Computed values

Q: What does r2SCAN meta-GGA give for Zr4Mo2Sn3C3 (No. 15)?
A: The Zr-4d N(E_F) per eV per Zr atom is 0.72, the Mo-4d N(E_F) per eV per Mo atom is 0.97, the Sn-5s N(E_F) per eV per Sn atom is 0.042, the Sn-5p N(E_F) per eV per Sn atom is 0.25 and the C-2p N(E_F) per eV per C atom is 0.091.

Task: estimate the r2SCAN meta-GGA result for NaRaTiNbO6 (No. 216).
Answer: density of states effective mass for electrons 2.7 m₀, effective DOS N_c (T = 300 K) 1.1e+20 per cm³, energy separation to the next conduction band 0.00 eV, hole effective mass 2.2 m₀, m_h* (DOS) 9.6 m₀ and N_v at 300 K 7.5e+20 per cm³

Q: What does r2SCAN meta-GGA give for BaAu4Sn12 (Im-3)?
A: The mean Ba Bader volume is 28.4 Å³, the mean Au Bader volume is 26.3 Å³ and the mean Sn Bader volume is 26.5 Å³.

Q: What does r2SCAN meta-GGA give for GaPOS3 (P1)?
A: The modulus of rigidity is 20.1 GPa, the Young's modulus (Y) is 48.7 GPa, the Poisson's ratio is 0.21, the ρ is 2.79 g cm⁻³, the bulk modulus is 26.1 GPa and the universal elastic anisotropy index is 2.1.

Q: What does r2SCAN meta-GGA give for V3CrIr4 (No. 65)?
A: The DOS at the Fermi level (SOC included) is 0.73 per eV per atom and the cohesion energy calculated with SO coupling is 5.86 eV/atom.

Q: What does r²SCAN+rVV10 give for CsHgPaCl6 (P-31c)?
A: The Pa 5f-band center vs. VBM (occupied states) is -2.85 eV, the electron occupation of the 3p subshell per chlorine atom is 5.3 and the Cl 3p-band center vs. VBM (occupied states) is -3.12 eV.

Q: What does r2SCAN meta-GGA give for LaAgAl3 (No. 107)?
A: The La-5d N(E_F) per eV per La atom is 0.48, the La-4f N(E_F) per eV per La atom is 0.053, the Ag-4d N(E_F) per eV per Ag atom is 0.037 and the Al-3p N(E_F) per eV per Al atom is 0.18.

Task: estimate the r²SCAN+rVV10 result for TlNpH2Br8 (No. 2).
Answer: thallium electric field gradient (V_zz) -7.92 ×10²¹ V/m², Tl-site field-gradient asymmetry parameter 0.31, hydrogen electric field gradient (V_zz) 1.67 ×10²¹ V/m², H-site field-gradient asymmetry parameter 0.02, size of the H NMR quadrupolar coupling C_Q 0.115 MHz and highest nuclear quadrupole resonance frequency of hydrogen 0.087 MHz

Q: What does r²SCAN+rVV10 give for Ga2Nb3S6 (No. 155)?
A: The L* (CIELAB colour) is 69, the CIE a* is 0.00, the CIELAB b* (+ yellow, − blue) is -1 and the CIE 1976 a,b chroma is 1.

Q: What does r2SCAN meta-GGA give for Sr4Hf3O10 (No. 139)?
A: The stiffness coefficient c11 is 326 GPa, the stiffness coefficient c12 is 64.7 GPa, the stiffness coefficient c13 is 76.4 GPa, the stiffness coefficient c33 is 293 GPa, the stiffness coefficient c44 is 74.6 GPa and the stiffness coefficient c66 is 77.0 GPa.

Q: What does r2SCAN meta-GGA give for LaNi2Zn (No. 166)?
A: The imaginary dielectric function ε_2 (interband only) at 0.5 eV is 88, the imaginary dielectric function ε_2 (interband only) at 0.75 eV is 39, the imaginary dielectric function ε_2 (interband only) at 1 eV is 23, the imaginary dielectric function ε_2 (interband only) at 1.25 eV is 22, the imaginary dielectric function ε_2 (interband only) at 1.5 eV is 27 and the imaginary dielectric function ε_2 (interband only) at 2 eV is 20.

Task: estimate the r2SCAN meta-GGA result for MnAu8In2 (No. 12).
Answer: heat of formation -0.1 eV/atom

Q: What does r2SCAN meta-GGA give for Y3Pd3InAl2 (No. 38)?
A: The real part of the dielectric function at 633 nm is -0.86 and the imaginary part of the dielectric function at 633 nm is 14.

Task: estimate the r²SCAN shifted to the HSE06 gap result for Na2Sr(CO3)2 (No. 148).
Answer: ordinary-ray index of refraction at a wavelength of 589 nm 1.61 and refractive index for 589 nm light polarised parallel to the c-axis 1.47

Task: estimate the r²SCAN+rVV10 result for Rb2CdThSe4 (No. 10).
Answer: effective mass of electrons along the crystallographic b axis 0.33 m₀, conduction-band effective mass at 13° from [101] 0.47 m₀ and conduction-band effective mass at 5° from [10−1] 0.95 m₀

Q: What does r2SCAN meta-GGA give for Pd5PtZn6 (No. 71)?
A: The closest Pd–Zn contact distance is 2.62 Å and the closest Pt–Zn contact distance is 2.63 Å.